Compound	Case	Theory	e²qQ/h for ¹¹B [MHz]	η_EFG	Spin density integrated over the atom's Voronoi cell [electrons]	Spin-up minus spin-down s occupation in the atom's PAW sphere [electrons]	Np↑ − Np↓ in the atom's PAW sphere [electrons]
h-boron nitride	N antisite on the B site complexed with a C substitutional on B (N_B–C_B), at the measured lattice, charge 0, spin 1/2, about C1 symmetry, nucleus: B with 3 N at 1.43 to 1.44 Å, 2.42 Å from the atom with the most spin, the lower in isotropic coupling's size of 2 such	HSE	3.61	0.06	0.013	0.003	0.008